Calculated properties

[r2SCAN meta-GGA] CrMn5O8 [C2/m]: bulk modulus B = 163 GPa
[r2SCAN+DMFT at 600 K with a fixed double counting, paramagnetic, with an assumed rate for phonons] CoFe3 [P4/mmm], double counting: fixed, kelvin: 600: paramagnetic DMFT Seebeck coefficient at 600 K = -1 uV/K
[r2SCAN meta-GGA] SrLi2SiO4 [P3121]: theoretical density = 3.56 g/cm³, energy relative to competing phases = -20 meV/atom, E_coh per atom = 5.50 eV atom⁻¹
[r2SCAN meta-GGA] Hf2Pd9Hg [P4/mmm]: magnetic moment per atom = 0.00 μB/atom
[G0W0@r2SCAN] SnZrF6 [P2/c]: onset of fast impact ionization (II) by conduction electrons in one-shot GW = 8.75 eV, calculated G0W0 band gap used for the impact ionization rates = 6.72 eV, fast impact ionisation onset E_onset for holes (G₀W₀) = 20.2 eV, G0W0 electron lifetime at 15 eV above the CBM = 1.62 fs
[HSE06 hybrid DFT] ZnCu2SiTe2Se2 [C2]: electronic dielectric constant = 8.05, frequency of the lowest Γ-point optical mode = 61 cm^-1, ω_max(Γ) with LO–TO splitting = 409 cm^-1
[r2SCAN meta-GGA] Na6TeO6 [P21/c]: ΔHf = -1.55 eV atom⁻¹
[r2SCAN meta-GGA] Na2K(21-30) [P63/mmc]: γ_surf = 0.19 J m-2
[DFT (PBEsol)] Sn4La10O3 [I4/mmm]: magnetic moment per atom = 0.00 μB/atom
[r2SCAN meta-GGA] Rh6PrP4 [P-6]: theoretical density = 9.13 g/cm³, energy relative to competing phases = 71 meV/atom, total density of states (TDOS) at EF = 0.41 per eV per atom
[r2SCAN meta-GGA] Zn2VN3 [Cmc21]: lattice thermal conductivity along the a axis at 300 K from the Boltzmann transport equation with r2SCAN = 27.15 W/m·K, b-axis lattice thermal conductivity at 300 K from the Boltzmann transport equation with r2SCAN = 26.92 W/m·K, c-axis phonon thermal conductivity κph at T = 300 K (Boltzmann transport equation, r²SCAN meta-GGA) = 28.62 W/m·K, phonon MFP at 50% of cumulative κL at 300 K from the Boltzmann transport equation with r2SCAN = 287.0 nm, isotropic average of the lattice thermal conductivity tensor at 300 K without isotopic disorder (phonon Boltzmann equation, r2SCAN meta-GGA) = 28.55 W/m·K, 4-phonon to total scattering rate ratio for heat-carrying modes (phonon BTE, r2SCAN, 300 K) = 6.3 %
[r2SCAN meta-GGA] Pb2Fe13 [P-1]: ΔHf = 0.20 eV atom⁻¹
[r2SCAN meta-GGA] GaRuHf(11-20) [P-62m]: γ_surf = 1.99 J m-2
[HSE06, on the structure from r2SCANh] In4AsP3 [Amm2]: high-frequency dielectric constant (HSE06) = 9.64
[r2SCAN meta-GGA] Zr2B [Cmcm]: magnetic moment per atom = 0.00 μB/atom
[r2SCAN+rVV10] quartz-type GeO2: calculated bandgap energy = 4.19 eV [experiment: band gap = 6.6 eV (hexagonal, quartz type)]
[r2SCAN meta-GGA] SnTh3C [Cmcm]: ΔHf = -0.49 eV atom⁻¹
[r2SCAN+DMFT at 600 K with a fixed double counting] Nd5CoTe2 [Pbam] (remark: with mostly assumed scattering): paramagnetic-state power factor at 600 K from dynamical mean-field theory = 0.1 μW/(cm K²), κe(600 K) from paramagnetic DMFT = 12.0 W/m·K
[r2SCAN meta-GGA] Ru2Ni5 [C2/c]: average volume per atom = 11.5 Å³/atom
[r2SCAN meta-GGA] Sc4BSe3 [Cmmm]: magnetic moment per atom = 0.00 μB/atom
[r2SCAN meta-GGA] ZnCo4Ti3(11-20) [R-3m]: γ_surf = 2.38 J m-2
[a fit to the RPA's screening (on r2SCAN's bands)] PbSrTeO6 [P312]: range-separation parameter = 1.35 Å⁻¹
[r2SCAN meta-GGA] Sc2Ba2O5(010) [Pbam]: ionisation energy = 4.56 eV
[r2SCAN meta-GGA] Cr2SiO4 [Fddd]: maximum magnetic moment on an individual atom = 2.88 Bohr magnetons, net magnetization = 0.00 T, energy of the lowest non-ferromagnetic order relative to the ferromagnetic state = -220 meV per magnetic atom